- Hf0.92La0.08O1.96 glass: r²SCAN with HSE06's shift (remark: a learned potential made the glass) theoretical Tauc gap 5.322 eV, refractive index at 633 nm 2.107
- SiN glass (atomic ratio Si:N = 42.9:57.1), Pb_Si center, site average: HSE06 (remark: this method missed its lab check in oxides; a learned potential made the glass; only 2 of 6 sites gave a value) vertical level above valence band (charge +1 to 0) 1.77 eV, vertical level below conduction band (charge +1 to 0) 2.28 eV
- Fe0.61B0.29Cu0.1 glass: r²SCAN (remark: a learned potential made the glass) harmonic heat capacity (100 K) 0.229 J/(g K), harmonic heat capacity (150 K) 0.332 J/(g K), harmonic heat capacity (200 K) 0.399 J/(g K), harmonic heat capacity (250 K) 0.443 J/(g K), harmonic heat capacity (300 K) 0.473 J/(g K), harmonic heat capacity (400 K) 0.509 J/(g K)
- As0.5Te0.33Ga0.17 glass: r²SCAN+rVV10 (remark: a learned potential made the glass) harmonic heat capacity (100 K) 0.197 J/(g K), harmonic heat capacity (150 K) 0.232 J/(g K), harmonic heat capacity (200 K) 0.248 J/(g K), harmonic heat capacity (250 K) 0.256 J/(g K), harmonic heat capacity (300 K) 0.261 J/(g K), harmonic heat capacity (400 K) 0.266 J/(g K)